When a neutral zinc vacancy (site 2 of 2) in Zn₅C₂Te (P31m, trigonal) ((0001) biaxial strain ε = -2% (indexed on the ordered crystal's axes), 24 atoms per cell) is calculated with LAK, the theoretical widest gap near the Fermi level is 0.854 eV and the theoretical gap between filled and empty levels is 0.000 eV.

We ran DFT (PBEsol) on F substituting for O (next to 1 Hf and 1 Zr) in Ba2HfZrO6 (P4/mmm) (16.7% F) and found that its theoretical widest gap near the Fermi level is 3.418 eV and its theoretical gap between filled and empty levels is 0.000 eV.

When a gallium atom occupying a silicon lattice site (site 3 of 5) in SnSi₅C₆ (P3m1, trigonal) (x_Ga = 20%) is calculated with DFT (r2SCAN), the theoretical widest gap near the Fermi level is 0.434 eV and the theoretical gap between filled and empty levels is 0.000 eV.

We ran r2SCAN+D4 on ordered AlAs₀.₅Sb₀.₅ (P3m1, trigonal) and found that its theoretical widest gap near the Fermi level is 0.863 eV and its theoretical gap between filled and empty levels is 0.863 eV.

We ran PBEsol0 on hafnium titanium vanadium oxide (Hf₂TiVO₈) (Pm, monoclinic) (remark: doubtful) and found that its theoretical widest gap near the Fermi level is 3.455 eV.

We ran DFT (PBE) on Na2CaOF2 (P4/mmm) and found that its theoretical widest gap near the Fermi level is 2.181 eV and its theoretical gap between filled and empty levels is 2.181 eV.

We ran PBE+D3 on indium gallium aluminum nitride (In₂Ga₃AlN₆) (P3m1, trigonal) and found that its theoretical widest gap near the Fermi level is 0.540 eV and its theoretical gap between filled and empty levels is 0.540 eV.

When scotlandite (PbSO₃) is calculated with PBE0@PBE, the theoretical widest gap near the Fermi level is 5.153 eV and the theoretical gap between filled and empty levels is 5.153 eV.

We ran vdW-DF-C09 on ordered Sn₀.₂₅Ge₀.₇₅Se (Pm, monoclinic) and found that its theoretical widest gap near the Fermi level is 0.639 eV and its theoretical gap between filled and empty levels is 0.639 eV.

When Ga4TeSe3 (P3m1) is calculated with HSE06@PBE, the theoretical widest gap near the Fermi level is 1.066 eV and the theoretical gap between filled and empty levels is 1.066 eV.

We ran vdW-DF-C09 on Sb substituting for Mo in WMoSSe3 (P3m1) (1 in 4) and found that its theoretical widest gap near the Fermi level is 0.263 eV and its theoretical gap between filled and empty levels is 0.000 eV.

When Ge₃N₄ (I4̄3d, cubic) is calculated with mBJ, the theoretical widest gap near the Fermi level is 3.034 eV and the theoretical gap between filled and empty levels is 3.034 eV.